First-principles data

r²SCAN gives Co2BaO4 (I4_1/a) a mean atomic volume of 13.3 Å3/atom. r²SCAN gives SnOs2Lu (Fm-3m) a mean atomic volume of 17.4 Å3/atom.